When KRbNa2Cd2Te4 (C222) is calculated with hybrid DFT (HSE06) (remark: doubtful: it includes the strain energy of another functional's geometry), the energy of mixing from RbNaCdTe2 and KNaCdTe2 in the I-4m2 structure is 0.471 meV/atom.
We ran DFT (LDA) on CuIrZrMg (F4̄3m) (remark: without LO-TO splitting) and found that its highest zone-center phonon frequency is 305 cm-1.
When MoNbB₂ (Amm2) is calculated with PET-OMAD-S (machine-learned potential), the bulk modulus is 252 GPa.
When TaAlBa₂O₆ (Fm3̄m) (at 5 GPa) is calculated with DFT (LDA), the volume is 12.0 Å³/atom.
We ran optB88-vdW on Au₂GeS₃ (Cc) and found that its volume is 22.8 Å³/atom.
We ran PBEsol+SOC on Fe₄NbSc (F4̄3m) and found that its density of states within about 0.2 eV of the Fermi level is 0.886 states/eV per atom, its largest spin moment on one atom is 1.826 μB and its largest orbital moment on one atom, in size is 0.048 μB.
When CdLiSb (P6₃mc) is calculated with DFT (r2SCAN), the formation energy is -0.44 eV/atom.
We ran DFT (r2SCAN) on Cu₃PtRh₂ (Amm2) (sheared by +4.5% between the [100] and [010] axes) (remark: without LO-TO splitting) and found that its highest zone-center phonon frequency is 241 cm-1.
When Ca3Al2O6 (I4/mmm) is calculated with vdW-DF2 (remark: without LO-TO splitting), the highest zone-center phonon frequency is 734 cm-1.
We ran DFT (r2SCAN) on PdBaSiGe₂ (I4mm) (+2% isotropic strain within the (100) plane) and found that its density of states within about 0.2 eV of the Fermi level is 0.376 states/eV per atom, its energy relative to the unstrained cell is 6.083 meV/atom and its mean in-plane stress, positive in tension is 2.190 GPa.
When RuTiNbC (P6̄m2) is calculated with r2SCAN+SOC, the formation energy is -0.57 eV/atom.
We ran CHGNet 0.3.0 (machine-learned potential) on YNbO4 (P2/c) (+2.4% uniaxial strain along [100]) and found that its energy relative to the unstrained cell is 3.866 meV/atom and its uniaxial stress, positive in tension is 4.127 GPa.